formula; space group; method; shear modulus G [GPa]; modulus of elasticity [GPa]
Y2Co3Ru3B4; P6/mmm; r²SCAN; 123; 312